When ordered Cs0.5Rb0.5BaI3 (Pmn21, no. 31) is calculated with vdW-DF-C09 (remark: doubtful: it includes the strain energy of another functional's geometry), the energy of mixing ΔE_mix (reference states: CsBaI3 and RbBaI3, both in space group Pnma) is 0.530 meV/atom.